Computed values

PBE+rVV10L gives a (001)-oriented surface of B1 ZrN (d_slab = 11.4 Å) an electronic DOS in a window of about ±0.2 eV centered on the Fermi energy of 0.350 states/eV per atom.

MACE-MPA-0 (machine-learned potential) gives a neutral missing Fe atom in FeNiB2 (Pmn2_1, #31) (32-atom supercell, referenced to the pure elements) a defect formation energy of 1.35 eV.

PW91 gives the (110) surface of zinc-blende AlAs (F-43m) (14.2 Å film) an ionisation energy of 5.36 eV. In experiments on AlAs (F-43m), the ionisation energy is 6 eV.

PBE+D3(BJ) gives SnPtS3Se (Pm, #6) (remark: without LO-TO splitting) a highest Γ-point phonon frequency of 323 cm⁻¹.